We ran HISS on monoclinic ordered Ga0.5Al0.5As0.75Sb0.25 (C2, monoclinic) and found that its average electron effective mass is 0.18 mₑ.
When MgY2O4 (Cmce) is calculated with DFT-HSE06, the average electron effective mass is 0.66 mₑ.